Simulation summary

- Mo2Co3Ni3 [Pmmm]: RPBE calculated band gap 0.00 eV
- SnSSe, sheet: DFT-LDA (remark: doubtful) IP 6.50 eV
- CdZnSeTe [P3m1], +1.6% uniaxial strain along [11-20], other dimensions held: GGA-PBEsol (remark: without LO-TO splitting) highest-frequency Γ mode without LO–TO splitting 201 cm⁻¹
- Hf3ZrMo8 [R3m], +0.8% biaxial strain in the (0001) plane: GGA-PBEsol strain along the (0001) plane normal -0.827 %
- CoRu3Si8 [Pmmm]: RPBE density of states within about 0.4 eV of the Fermi energy 0.384 states/eV per atom
- Fe2CoNiB2 [Fmm2], +1.5% biaxial strain in the (001) plane: RPBE density of states within about 0.2 eV of the Fermi energy 0.947 states/eV per atom, spin polarisation near the Fermi level -35.93 %, max. atomic spin moment ms 1.741 μ_B
- InGa2AlO6 [R3]: SevenNet-0 (machine-learned potential) modulus of rigidity (Hill average) 75.87 GPa, E_Hill 200.2 GPa, elastic stiffness coefficient c11 324.2 GPa, elastic stiffness coefficient c12 156.6 GPa, elastic stiffness coefficient c13 110.0 GPa, elastic stiffness coefficient c33 275.2 GPa
- MoRu2Al [Fm-3m]: PET-OMat-S (machine-learned potential) wavenumber of the lowest-lying optical phonon at the Brillouin zone centre (negative if imaginary) 172.3 cm⁻¹